amorphous Si3N4 surface with 4.3 NH2 nm⁻² and 4.3 NH nm⁻², dichlorobis(cyclopentadienyl)hafnium adsorbed, surface cell area 1.16 nm² by transition-state theory on r2SCAN+rVV10 (remark: not checked against measurements; one patch of a glass that a learned potential made; the reference surface relaxed to a lower form; the slab has a lower form) → Arrhenius activation energy for molecular desorption (250 °C) 0.85 eV, log10 of the desorption prefactor of the molecularly adsorbed species in s⁻¹ at 250 °C 17.8, decadic logarithm of the molecular desorption rate constant in s⁻¹ at 150 °C 7.6, decadic logarithm of the molecular desorption rate constant in s⁻¹ at 250 °C 9.6, decadic logarithm of the molecular desorption rate constant in s⁻¹ at 350 °C 10.9, decadic logarithm of the molecular desorption rate constant in s⁻¹ at 450 °C 11.8
Ru on Pt's site in free-standing monolayer 1T-PtS2 by DFT-HSE06 (remark: a hybrid suits the metal reservoir poorly; a lower bound, as the guest's own compounds aren't counted; not checked against measurements) → formation energy of the neutral defect (Pt-rich, Ru from hcp Ru) 0.94 eV, formation energy of the neutral defect (S-rich, Ru from hcp Ru) -0.50 eV
the aqueous cleavage of the Si-H bond of Si(OSiH3)3-H (a cluster model of silicon's native oxide) by HF, 3 further explicit waters, etchant at 1 mol/L, associative path by r2SCAN-D4/SMD//B3LYP-D4 (remark: this method missed its lab check) → Gibbs free energy of association of the separated reactants into the reactant complex at 25 °C 33.5 kJ mol⁻¹, free energy of TS1 (Si–F formation with H transfer) relative to the isolated reactants at 25 °C 54.4 kJ mol⁻¹, Gibbs free energy of the intermediate (adduct) relative to the separated reactants at 25 °C 46.1 kJ mol⁻¹, Gibbs free energy of TS2 (Si–H cleavage and 2 H transfers) relative to the separated reactants at 25 °C 64.1 kJ mol⁻¹, relative Gibbs energy of the post-reaction complex (25 °C, separated reactants as zero) -70.7 kJ mol⁻¹
4H-SiC [P63mc, hexagonal], S substituting for Si (S_Si), Si k-site, spin moment 0 μB at q = 0, 1 μB at q = -1, not the ground-state structure at q = 0 but a metastable one by DFT-r2SCAN (remark: this method missed its lab check) → (-/0) CTL above the VBM 2.36 eV, (-/0) CTL below the CBM 0.25 eV
cubic intermetallic NiAl [Pm-3m, cubic], freestanding (111) thin film (t = 0.74 nm), 9-layer slab, Al-terminated on both sides by DFT-r2SCAN (remark: this method missed its lab check on elements' work functions) → work function 4.42 eV
gas-phase reaction GeMe2F2 → GeMeF2 + Me by PBE0-D3(BJ) → bond dissociation enthalpy, ΔH_298 335.2 kJ mol⁻¹, ΔrS(298 K, 1 bar) 167 J/(mol K)
gas-phase oxidative addition MoCp2 + SiH2Cl2 → MoH(SiHCl2)Cp2 by ωB97X-D3(BJ) → reaction entropy ΔSr (298 K, 1 bar) -198.6 J/(mol K), ZPE contribution to the enthalpy of reaction 13.4 kJ mol⁻¹
SiBr2N(CH3)2* → N(CH3)2* + SiBr2* on Si-terminated NbSi2(10-12) by harmonic transition-state theory on optB88-vdW//rev-vdW-DF2 (remark: the same calculation in rev-vdW-DF2 missed its lab check on barriers) → log10(kf/s⁻¹) at 200 °C 8.2, log10(kf/s⁻¹) at 300 °C 9.1, log10(kf/s⁻¹) at 400 °C 9.8, log10 of the reverse rate coefficient in s⁻¹ per surface site at 300 °C, for unit coverages of the reacting species 9.9
monoclinic HfO2 [P21/c], interstitial C, charge +1, spin 1/2, about C1 symmetry, nucleus: O with 1 C at 1.41 Å and 3 Hf at 2.16 to 2.32 Å, 1.41 Å from the atom with the most spin by DFT-HSE06 → ¹⁷O hyperfine coupling (Axx + Ayy + Azz)/3 -13.6 MHz, ¹⁷O dipolar hyperfine coupling T (A∥ = a_iso + 2T) -15.1 MHz, electric quadrupole interaction constant eQV_zz/h of O-17 -6.72 MHz, ηQ 0.27, spin density integrated over the atom's Voronoi cell 0.089 electrons, integrated s spin density inside the atomic PAW sphere 0.002 electrons
Ge dangling bond (backed by two Si and one Ge) with added H near the interface of SiO2 on relaxed Si0.5Ge0.5(001), z = 0.9 Å into Si0.5Ge0.5, with z = 0 at interface 1 by DFT-HSE06 (remark: one site in one model) → net spin moment of the cell at charge 0 0.00 μB
dried amorphous SiO2 with strained, exposed Si sites, 1.4 free OH/nm² and adsorbed HCl, undissociated, 0.69 molecules/nm² by RPA@PBEsol//r2SCAN+rVV10 (remark: not checked against measurements; one small patch, and a learned potential made the glass; the surface is metastable, as it has a lower form) → adsorption energy (negative if bound) -0.28 eV
model Mo native-oxide surface (amorphous MoO3, 4.1 OH sites/nm²) with respect to amorphous SiO2 (4.1 OH sites/nm²), initial uptake of bis(tert-butylimido)bis(dimethylamido)molybdenum with no inhibitor, precursor pressure of 10 Pa by transition-state theory on HSE06-D3(BJ)//r2SCAN+rVV10 (no better than guessing on published processes) (remark: r2SCAN+rVV10 missed its lab check on sticking probabilities; first steps on ideal surfaces, not a film's selectivity; one patch of a glass that a learned potential made; the slab has a lower form; this approach missed its lab check on selectivity; uptake on SiO2 may be too high; uptake on oxidised Mo may be too high) → log10 of the uptake rate on oxidised Mo over that on SiO2 at 150 °C 0.0, log10 of the uptake rate on oxidised Mo over that on SiO2 at 250 °C 0.0, log10 of the uptake rate on oxidised Mo over that on SiO2 at 350 °C 0.0